With LDA, we obtain for rhombohedral B4P2AsSb (11-20) (space group R3m, #160) (6.7 Å film) an electron affinity of 4.98 eV.

Calculations on orthorhombic CuYO3 (010) (space group Pbcm, #57) (6.1 Å film) with r²SCAN yield a surface energy of 1.19 J/m2.